compound  space group  case  theory  remark  formation energy per atom [eV/atom]
CoNi<sub>3</sub>Si<sub>2</sub>  P-3m1, No. 164  -  DFT-PBEsol  doubtful: it includes the strain energy of another functional's geometry  -0.53
AsBiO<sub>6</sub>Ru<sub>2</sub>  R3, No. 146  -  MACE-MPA-0 (machine-learned potential)  doubtful: it relaxed to a cell whose proportions differ from the given one's by over 8%  -1.02
ordered ReS1.25Se0.75  P3m1  -  PBE+D3(BJ)  -  -0.27
AuPt<sub>3</sub>  Pm-3m, No. 221  -  DFT-PBEsol  -  0.06
Ge<sub>2</sub>InSb<sub>3</sub>Se<sub>8</sub>  C222, No. 21  -  DFT-r2SCAN  doubtful: it includes the strain energy of another functional's geometry  -0.20
ordered LaAg<sub>2</sub>In<sub>0.5</sub>Ga<sub>0.5</sub>  R-3m, No. 166  -  DFT (LDA)  -  -0.32
GeO<sub>4</sub>Zr  P4/mmm, No. 123  -  DFT-r2SCAN  -  -2.25
Cr2OTeBr2  Pmm2  -  DFT-PBE  doubtful: it includes the strain energy of another functional's geometry  -0.76
LiVSSe  Cm  -  DFT-PBEsol  -  -1.04
ordered Mg<sub>0.375</sub>Zn<sub>0.625</sub>Te  Pm, No. 6  -  MACE-MPA-0 (machine-learned potential)  -  -0.64
InGaAlP3  P3m1  started as P3m1 (form 2)  DFT-PBE  -  -0.40
PbSiAs2  R3m  -  DFT-r2SCAN  doubtful: it includes the strain energy of another functional's geometry  0.03
AlBNP  R3m, No. 160  -  DFT (LDA)  -  -0.97
Ge5C3  P-43m  -  PET-OMat-S (machine-learned potential)  -  0.57
AlB3N4  Imm2  -  PET-MAD-S 1.6+D3(BJ) (machine-learned potential)  -  -0.99
HfO<sub>8</sub>SiZr<sub>2</sub>  Pm, No. 6  -  vdW-DF2  -  -3.49